Formula	Symmetry	System	lab value	Method	Remark	Result
ZnCu2Si2	C2/m	-	-	revTPSS	-	density of states within about 0.2 eV of the Fermi level 0.289 states/eV per atom
WMnZr10	P-1	-	-	PBEsol	-	bulk modulus 105 GPa
Fe2Ru9Cu	P4/mmm	+1.5% biaxial strain in the (001) plane, other dimensions held	-	v2-sregTM	-	density of states within about 0.4 eV of the Fermi level 1.133 states/eV per atom; spin polarisation near the Fermi level -0.60 %; largest spin moment on one atom 1.905 μB
RhLaSiP	P4/nmm	-	-	HSE06	without LO-TO splitting	top optical phonon 506 cm⁻¹
B20 manganese monosilicide	-	at 15 GPa	MnSi (P213) at ambient pressure: saturation moment per atom 0.2 μB (below Curie temperature)	WC	-	net moment 0.39 μB per atom
La6C2BiSb	Fm-3m	-	-	MACE-MPA-0 (machine-learned potential)	-	volume 27.3 Å³ per atom
Ag5Ni3	Amm2	-	-	r2SCAN	-	energy of formation 0.18 eV per atom
FeBr3	R-3	-	-	TASK	not the ground state	net moment 1.25 μB per atom
In2Zn12ZrHf	I4/mmm	-	-	MACE-MPA-0 (machine-learned potential)	-	elastic constant C11 130.0 GPa; elastic constant C12 45.59 GPa; elastic constant C13 50.55 GPa; elastic constant C33 78.19 GPa; elastic constant C44 -10.25 GPa
ScSb3Se4Te2	Cm	-2% uniaxial strain along [010]	-	rev-vdW-DF2	-	hole mass (harmonic mean over directions) 0.364 m_e; energy relative to the unstrained cell 2.398 meV/atom; uniaxial stress, positive in tension -1.331 GPa
Al2B4As3PSb2	Cm	+1.5% uniaxial strain along [010]	-	HSE06	-	computed smallest direct gap 1.146 eV; hole mass (harmonic mean over directions) 0.263 m_e; energy relative to the unstrained cell 2.313 meV/atom; uniaxial stress, positive in tension 2.749 GPa
GaB2As3	Imm2	-	-	PBEsol+D3(BJ)	doubtful: it includes the strain energy of another functional's geometry	energy of formation 0.01 eV per atom